low-density a-InGaZnO4 (ρ = 5.53 g/cm³), O atom (neighbours Ga at 1.82 Å (which has 4 O), Ga at 1.89 Å (3 O), In at 2.06 Å (5 O); 3.01 Å from the defect) at an O vacancy (charge 0; the missing O was bonded to 2 In, 1 Ga and 1 Zn; nearest metals Ga at 1.4 Å, Zn at 1.6 Å, In at 2.5 Å, In at 2.9 Å and Ga at 3.1 Å) by LAK on r2SCAN geometries (remark: such values missed their lab check; a learned potential made the glass) -> quadrupole coupling C_Q of ¹⁷O 4.77 MHz, field-gradient asymmetry η 0.42